Relaxed structures from a DFT study of Co(CO)3(NO) adsorbed on Al/Co-terminated CoAl(110) precovered with 17.6 Co per nm²

They can include metastable forms and reference structures, such as a clean host or a free molecule. Learned potentials proposed many of the starting structures, and made any amorphous part.

A slab (Al32C3Co49NO4, net moment 29.2 μB), relaxed in rev-vdW-DF2 with the first 32 atoms held:
89
Lattice="9.8332 0 0 -3.2777 9.2708 0 0 0 25" pbc="T T F"
Al 0 0 6
Co 2.458 0 6
Al 4.917 0 6
Co 7.375 0 6
Co -0.819 2.318 6
Al 1.639 2.318 6
Co 4.097 2.318 6
Al 6.555 2.318 6
Al -1.639 4.635 6
Co 0.819 4.635 6
Al 3.278 4.635 6
Co 5.736 4.635 6
Co -2.458 6.953 6
Al 0 6.953 6
Co 2.458 6.953 6
Al 4.917 6.953 6
Co 0.819 1.159 8.007
Al 3.278 1.159 8.007
Co 5.736 1.159 8.007
Al 8.194 1.159 8.007
Al 0 3.477 8.007
Co 2.458 3.477 8.007
Al 4.917 3.477 8.007
Co 7.375 3.477 8.007
Co -0.819 5.794 8.007
Al 1.639 5.794 8.007
Co 4.097 5.794 8.007
Al 6.555 5.794 8.007
Al -1.639 8.112 8.007
Co 0.819 8.112 8.007
Al 3.278 8.112 8.007
Co 5.736 8.112 8.007
Al 0.002 0.009 10.031
Co 2.446 0.001 10.03
Al 4.899 0.001 9.994
Co -0.816 2.326 10.04
Al 1.627 2.314 10.039
Co 4.098 2.317 10.017
Al 6.566 2.325 10.028
Al -1.633 4.627 10.05
Co 0.816 4.628 10.018
Al 3.287 4.632 9.984
Co 5.746 4.629 10.022
Al 4.93 6.948 9.986
Co -2.455 6.955 10.022
Al -0.007 6.958 9.999
Co 2.462 6.956 9.982
Co 4.093 9.269 9.993
Co 5.703 1.131 11.998
Al 8.172 1.114 12.031
Co 2.502 3.522 11.989
Al 6.594 5.746 12.043
Co -0.772 5.849 12.036
Al 1.667 5.832 11.963
Co 4.126 5.789 11.996
Co 0.794 8.117 12.034
Al 3.266 8.102 11.965
Co 5.723 8.07 12.007
Co 0.789 1.165 12.118
Al 3.229 1.165 12.054
Co 7.395 3.435 12.131
Al 4.953 3.467 12.067
Al -1.653 8.136 12.096
Al 0.015 3.502 12.159
Co 3.405 4.688 13.945
Co 2.489 7.017 13.943
Co 4.819 0.02 13.959
Co 6.342 2.06 14.034
Co 3.982 2.337 13.983
Co 1.654 2.639 14.031
Co 1.059 4.885 14.038
Co 4.914 6.878 13.958
Co 7.335 6.875 13.99
Co 4.001 9.165 13.969
Co 2.346 0.113 14.134
Co 8.893 2.156 14.058
Co 5.824 4.615 14.11
Co -1.402 4.809 14.072
Co -0.017 7.129 14.077
Co 6.362 9.017 14.052
C 7.839 3.364 15.132
N 0.518 1.88 15.189
O 0.865 0.59 15.494
O 6.63 3.347 15.579
C 0.08 5.393 15.559
Co -0.209 3.538 15.818
O 0 6.47 16.145
C -0.341 3.564 17.572
O -0.473 3.611 18.713

A slab (Al32C3Co49NO4, net moment 30.3 μB), relaxed in rev-vdW-DF2 with the first 32 atoms held:
89
Lattice="9.8332 0 0 -3.2777 9.2708 0 0 0 25" pbc="T T F"
Al 0 0 6
Co 2.458 0 6
Al 4.917 0 6
Co 7.375 0 6
Co -0.819 2.318 6
Al 1.639 2.318 6
Co 4.097 2.318 6
Al 6.555 2.318 6
Al -1.639 4.635 6
Co 0.819 4.635 6
Al 3.278 4.635 6
Co 5.736 4.635 6
Co -2.458 6.953 6
Al 0 6.953 6
Co 2.458 6.953 6
Al 4.917 6.953 6
Co 0.819 1.159 8.007
Al 3.278 1.159 8.007
Co 5.736 1.159 8.007
Al 8.194 1.159 8.007
Al 0 3.477 8.007
Co 2.458 3.477 8.007
Al 4.917 3.477 8.007
Co 7.375 3.477 8.007
Co -0.819 5.794 8.007
Al 1.639 5.794 8.007
Co 4.097 5.794 8.007
Al 6.555 5.794 8.007
Al -1.639 8.112 8.007
Co 0.819 8.112 8.007
Al 3.278 8.112 8.007
Co 5.736 8.112 8.007
Al 1.639 2.324 9.981
Co 4.109 2.314 9.993
Al 6.564 2.306 10.018
Co 9.01 2.315 10.02
Co 0.809 4.644 10.003
Al 3.273 4.638 9.981
Co 5.736 4.633 10.001
Al 8.189 4.64 10.011
Co -2.455 6.956 10.025
Al -0.004 6.968 10.03
Co 2.459 6.96 10.019
Al 4.92 6.965 10.027
Co -0.825 9.268 10.014
Al 1.641 9.26 10.03
Co 4.095 9.268 10.046
Al 6.546 9.26 10.034
Co 0.855 1.204 11.983
Al 3.306 1.185 11.979
Al -0.003 3.495 12.012
Co 2.457 3.487 11.991
Al 4.919 3.468 11.988
Co 7.376 3.474 12.044
Al 1.606 5.8 11.997
Co 4.065 5.767 11.992
Al 6.516 5.79 12.025
Co 5.753 1.138 12.082
Al 8.223 1.139 12.091
Co -0.853 5.816 12.065
Al -1.665 8.132 12.1
Co 0.797 8.133 12.114
Al 3.274 8.1 12.106
Co 5.725 8.1 12.111
Co 1.636 2.434 13.943
Co 4.096 2.375 13.946
Co 2.547 0.185 13.988
Co 0.172 0.251 14.039
Co 6.585 2.315 13.988
Co -0.831 2.418 14.008
Co 3.211 4.626 13.953
Co 5.699 4.568 13.972
Co 0.753 4.706 13.985
Co 8.127 4.652 13.977
Co 4.631 6.7 14.049
Co 2.257 6.899 13.994
Co 7.178 6.943 14.033
Co 5.014 0.036 14.092
Co -0.155 6.965 14.078
Co 4.129 9.259 14.12
N 6.357 8.134 15.131
O 5.03 8.029 15.449
C 0.006 8.922 15.596
Co -1.732 8.224 15.944
O 1.07 9.104 16.162
C -1.334 6.675 16.69
O -1.098 5.731 17.311
C -2.038 9.201 17.398
O 1.062 0.538 18.356

A slab (Al32C3Co49NO4, net moment 29.2 μB), relaxed in rev-vdW-DF2 with the first 32 atoms held:
89
Lattice="9.8332 0 0 -3.2777 9.2708 0 0 0 25" pbc="T T F"
Al 0 0 6
Co 2.458 0 6
Al 4.917 0 6
Co 7.375 0 6
Co -0.819 2.318 6
Al 1.639 2.318 6
Co 4.097 2.318 6
Al 6.555 2.318 6
Al -1.639 4.635 6
Co 0.819 4.635 6
Al 3.278 4.635 6
Co 5.736 4.635 6
Co -2.458 6.953 6
Al 0 6.953 6
Co 2.458 6.953 6
Al 4.917 6.953 6
Co 0.819 1.159 8.007
Al 3.278 1.159 8.007
Co 5.736 1.159 8.007
Al 8.194 1.159 8.007
Al 0 3.477 8.007
Co 2.458 3.477 8.007
Al 4.917 3.477 8.007
Co 7.375 3.477 8.007
Co -0.819 5.794 8.007
Al 1.639 5.794 8.007
Co 4.097 5.794 8.007
Al 6.555 5.794 8.007
Al -1.639 8.112 8.007
Co 0.819 8.112 8.007
Al 3.278 8.112 8.007
Co 5.736 8.112 8.007
Co 2.459 -0.001 10.017
Al 4.927 0.007 10.028
Co 7.378 0.008 10.04
Al 1.649 2.314 9.984
Co 4.107 2.311 10.022
Al 6.562 2.31 10.05
Co 9.01 2.31 10.018
Co 0.823 4.638 9.982
Al 3.291 4.63 9.986
Co 5.739 4.638 10.022
Al 8.187 4.64 10
Al -0.018 6.954 9.994
Co 2.454 6.951 9.993
Al 4.918 6.962 10.031
Co 7.362 6.954 10.03
Al 6.544 9.267 10.039
Co 0.863 1.204 11.989
Al 4.955 3.428 12.044
Al 0.029 3.514 11.963
Co 2.487 3.471 11.996
Co 7.423 3.532 12.037
Co -0.845 5.798 12.034
Al 1.627 5.784 11.965
Co 4.084 5.752 12.007
Co 0.787 8.085 11.998
Al 3.255 8.067 12.032
Al 3.314 1.149 12.067
Co 5.756 1.117 12.131
Al 6.541 5.818 12.096
Al -1.688 8.118 12.053
Co 5.706 8.119 12.118
Al 8.21 1.185 12.158
Co 1.765 2.37 13.945
Co 0.85 4.699 13.943
Co 2.342 0.02 13.983
Co 0.015 0.323 14.031
Co -0.581 2.568 14.037
Co 3.275 4.559 13.958
Co 5.695 4.558 13.991
Co 2.362 6.846 13.969
Co -0.099 6.973 13.959
Co 1.425 9.013 14.033
Co 4.184 2.297 14.11
Co 6.792 2.492 14.073
Co -1.656 4.813 14.077
Co 4.722 6.699 14.052
Co 7.261 7.068 14.134
Co 3.976 9.11 14.058
C 6.199 1.046 15.133
N 5.435 8.833 15.187
O 5.78 7.543 15.494
O 4.99 1.027 15.581
C 8.273 3.075 15.559
Co 7.984 1.22 15.819
O 8.197 4.154 16.143
C 7.862 1.227 17.573
O 7.739 1.251 18.716

A slab (Al32C3Co49NO4, net moment 27.6 μB), relaxed in rev-vdW-DF2 with the first 32 atoms held:
89
Lattice="9.8332 0 0 -3.2777 9.2708 0 0 0 25" pbc="T T F"
Al 0 0 6
Co 2.458 0 6
Al 4.917 0 6
Co 7.375 0 6
Co -0.819 2.318 6
Al 1.639 2.318 6
Co 4.097 2.318 6
Al 6.555 2.318 6
Al -1.639 4.635 6
Co 0.819 4.635 6
Al 3.278 4.635 6
Co 5.736 4.635 6
Co -2.458 6.953 6
Al 0 6.953 6
Co 2.458 6.953 6
Al 4.917 6.953 6
Co 0.819 1.159 8.007
Al 3.278 1.159 8.007
Co 5.736 1.159 8.007
Al 8.194 1.159 8.007
Al 0 3.477 8.007
Co 2.458 3.477 8.007
Al 4.917 3.477 8.007
Co 7.375 3.477 8.007
Co -0.819 5.794 8.007
Al 1.639 5.794 8.007
Co 4.097 5.794 8.007
Al 6.555 5.794 8.007
Al -1.639 8.112 8.007
Co 0.819 8.112 8.007
Al 3.278 8.112 8.007
Co 5.736 8.112 8.007
Al 0.023 0.003 10.039
Co 7.386 0.001 10.01
Co -0.806 2.317 10.035
Al 1.628 2.303 10.044
Co 4.087 2.329 9.982
Al 6.566 2.318 9.97
Al -1.629 4.633 9.999
Al 3.255 4.646 9.998
Co 5.723 4.64 9.976
Co -2.449 6.962 10.021
Co 2.453 6.954 10.032
Al 4.912 6.958 9.994
Co -0.817 9.253 10.035
Al 1.642 9.267 9.992
Co 0.816 4.624 10.053
Al 0.002 6.941 10.059
Co 5.752 1.191 11.945
Al 3.304 1.215 11.992
Al 8.231 1.154 12.034
Co 2.449 3.519 12.043
Al 4.911 3.491 11.952
Co 7.347 3.471 11.96
Co 4.064 5.805 12.016
Al 6.526 5.765 11.971
Co 5.734 8.084 11.995
Co 0.877 8.188 12.036
Co -0.87 5.677 12.056
Al 1.591 5.834 12.128
Al 3.298 8.132 12.067
Co 0.864 1.097 12.157
Al 0.008 3.4 12.165
Al -1.576 8.036 12.168
Co 6.787 2.147 13.912
Co 5.026 6.769 13.948
Co 5.355 0.159 13.998
Co 4.332 2.324 13.957
Co 5.84 4.423 13.968
Co 3.374 4.621 13.972
Co 0.026 6.936 13.961
Co 4.485 9.121 14.024
Co 2.828 0.155 14.052
Co 1.936 2.453 14.073
Co 8.257 4.001 14.07
Co 0.918 4.596 14.142
Co 7.427 6.38 14.096
Co 2.631 6.916 14.111
Co -3.029 8.656 14.077
Co -0.546 1.821 14.234
C 0.636 8.282 15.136
C 1.313 0.364 15.236
N -1.025 6.121 15.219
O -0.526 4.886 15.52
O 1.824 8.202 15.614
O 0.946 1.533 15.654
Co -1.154 7.936 15.773
C -1.151 8.091 17.525
O -1.109 8.212 18.668

A slab (Al32Co48, net moment 33 μB), relaxed in rev-vdW-DF2 with the first 32 atoms held:
80
Lattice="9.8332 0 0 -3.2777 9.2708 0 0 0 25" pbc="T T F"
Al 0 0 6
Co 2.458 0 6
Al 4.917 0 6
Co 7.375 0 6
Co -0.819 2.318 6
Al 1.639 2.318 6
Co 4.097 2.318 6
Al 6.555 2.318 6
Al -1.639 4.635 6
Co 0.819 4.635 6
Al 3.278 4.635 6
Co 5.736 4.635 6
Co -2.458 6.953 6
Al 0 6.953 6
Co 2.458 6.953 6
Al 4.917 6.953 6
Co 0.819 1.159 8.007
Al 3.278 1.159 8.007
Co 5.736 1.159 8.007
Al 8.194 1.159 8.007
Al 0 3.477 8.007
Co 2.458 3.477 8.007
Al 4.917 3.477 8.007
Co 7.375 3.477 8.007
Co -0.819 5.794 8.007
Al 1.639 5.794 8.007
Co 4.097 5.794 8.007
Al 6.555 5.794 8.007
Al -1.639 8.112 8.007
Co 0.819 8.112 8.007
Al 3.278 8.112 8.007
Co 5.736 8.112 8.007
Al 0 0 10.011
Co 2.458 0 10.016
Al 4.916 0 10.011
Co 7.375 0 10.015
Co -0.819 2.318 10.015
Al 1.639 2.318 10.012
Co 4.097 2.318 10.016
Al 6.555 2.317 10.011
Al -1.639 4.636 10.012
Co 0.819 4.636 10.016
Al 3.278 4.635 10.012
Co 5.736 4.635 10.016
Co -2.458 6.953 10.016
Al -0.001 6.953 10.012
Co 2.458 6.953 10.016
Al 4.916 6.953 10.012
Co 0.818 1.158 12.048
Al 3.277 1.16 12.032
Co 5.736 1.159 12.047
Al 8.194 1.159 12.03
Al 0 3.477 12.034
Co 2.458 3.477 12.049
Al 4.916 3.477 12.033
Co 7.374 3.475 12.048
Al 1.639 5.795 12.034
Co 4.097 5.795 12.049
Al 6.556 5.794 12.033
Al -1.638 8.112 12.033
Co 0.82 8.113 12.049
Al 3.278 8.113 12.031
Co 5.736 8.112 12.047
Co -0.82 5.794 12.05
Co 2.461 0.004 14.003
Co 4.917 0.003 13.985
Co 7.375 0.002 14.001
Co 1.635 2.316 13.985
Co 4.094 2.321 14.002
Co 6.552 2.316 13.983
Co 9.012 2.315 14.002
Co 0.817 4.637 14.004
Co 3.275 4.638 13.984
Co 5.735 4.638 14.003
Co 8.191 4.629 13.984
Co -2.455 6.951 14.002
Co 0.001 6.955 13.985
Co 2.462 6.96 14.003
Co 4.918 6.955 13.985
Co 6.555 9.268 13.983
